First-principles data

SiBr* → Br* + Si* on Mo(321)
functional: r²SCAN+rVV10//rev-vdW-DF2
remark: not checked against measurements
reaction energy at infinite separation of the adsorbed species: -2.37 eV

bare Ru(0001), reaction [C2H3O2]* + MoCl5 → Cl* + [C2H3O2]MoCl4* at a full inhibitor layer of acetic acid (bound by AcOH → C2H3O2* + ½ H2; 7.6 per nm²), less one molecule per cell,, 1.57 nm² cell
functional: optB88-vdW//r²SCAN+rVV10
remark: not checked against measurements
ΔEr for forming the adsorbed products from the non-interacting reactants: -2.03 eV